Computed values

LDA run on (11-20)-oriented Hf1 Se1 surface (#187), thickness t = 5.2 Å (remark: doubtful: it includes the strain energy of another functional's geometry) finished: surface energy γ = 1.60 J/m²
GGA-PBEsol run on (11-20)-oriented Ag3 Pd1 surface (#187), thickness t = 7.1 Å finished: surface energy γ = 1.35 J/m²
SevenNet-0 (machine-learned potential) run on CdZnO2 (P3m1), (11-20) surface, 6.8 Å film finished: surface energy γ = 0.59 J/m²
GGA-PBEsol run on (0 1 0)-oriented As1 Au1 Cl1 Li1 surface (#59), thickness t = 7.1 Å finished: surface energy γ = 0.52 J/m²
GGA-PBEsol run on (1 1 0)-oriented Nb1 Si4 Ti1 surface (#22), thickness t = 8.3 Å finished: surface energy γ = 2.66 J/m²
GGA-PBE run on (0 0 1)-oriented N1 Ti1 surface, thickness t = 8.5 Å finished: surface energy γ = 1.30 J/m²
GGA-PBE run on (11-20)-oriented C1 Hf1 N1 Nb1 surface (#160), thickness t = 8.0 Å finished: surface energy γ = 2.88 J/m²
GGA-PBE run on (11-20)-oriented S3 Se2 Zn5 surface (#160), thickness t = 3.9 Å (remark: doubtful: it includes the strain energy of another functional's geometry) finished: surface energy γ = 0.26 J/m²
GGA-PBE run on (0 1 0)-oriented O5 Ta2 surface (#65), thickness t = 13.0 Å (remark: doubtful: it includes the strain energy of another functional's geometry) finished: surface energy γ = 0.64 J/m²
LDA run on (0 0 1)-oriented Al4 Ni3 surface (#12), thickness t = 9.1 Å (remark: doubtful: it includes the strain energy of another functional's geometry) finished: surface energy γ = 1.87 J/m²
GGA-PBE run on (1 0 0)-oriented Co1 Hf1 Ni1 Si2 surface (#119), thickness t = 3.7 Å (remark: doubtful: it includes the strain energy of another functional's geometry) finished: surface energy γ = 2.11 J/m²
PET-OMat-S (machine-learned potential) run on (11-20)-oriented rhombohedral Bi surface (#166), thickness t = 6.8 Å finished: surface energy γ = 0.52 J/m² [expt.: Bi (phase not stated): mean surface energy 0.55 J/m² (523 K)]
GGA-PBEsol run on (11-20)-oriented C1 N1 Ta1 Ti1 surface (#160), thickness t = 6.1 Å finished: surface energy γ = 3.27 J/m²
r2SCAN+rVV10 run on (1 1 0)-oriented Hg2 Se1 Te1 surface (#26), thickness t = 3.9 Å (remark: doubtful: it includes the strain energy of another functional's geometry) finished: surface energy γ = 0.22 J/m²
GGA-PBEsol run on HfO2 (P42/nmc), (100) surface, 5.3 Å film finished: surface energy γ = 1.90 J/m²
GGA-PBE run on (0 0 1)-oriented tetragonal Mn2As surface, thickness t = 12.6 Å finished: surface energy γ = 1.20 J/m²
GGA-PBEsol run on (1 0 0)-oriented Ge1 Hf2 Si3 surface (#5), thickness t = 8.8 Å finished: surface energy γ = 1.88 J/m²
PET-OMAD-S (machine-learned potential) run on (0 0 1)-oriented Se1 Ti1 surface (#62), thickness t = 9.4 Å finished: surface energy γ = 1.03 J/m²
GGA-PBE run on (1 0 1)-oriented Cu1 O1 surface (#131), thickness t = 10.1 Å finished: surface energy γ = 0.80 J/m²
r²SCAN run on (1 1 0)-oriented Mn1 Pt1 Sb1 surface (#216), thickness t = 4.4 Å (remark: doubtful: it includes the strain energy of another functional's geometry) finished: surface energy γ = 1.10 J/m²
PET-OMat-S (machine-learned potential) run on bcc Fe (Im-3m), (111) surface, 4.9 Å film finished: surface energy γ = 2.76 J/m² [expt.: Fe (Im-3m): mean surface energy 2 J/m²]
GGA-PBE run on (0 1 0)-oriented Al4 As1 P3 surface (#8), thickness t = 9.8 Å finished: surface energy γ = 0.84 J/m²
PET-OMAD-S (machine-learned potential) run on (11-20)-oriented Al1 Ga1 N2 surface (#156), thickness t = 4.7 Å finished: surface energy γ = 2.15 J/m²
GGA-PBE run on (11-20)-oriented C1 Mo2 surface (#164), thickness t = 6.1 Å finished: surface energy γ = 3.01 J/m²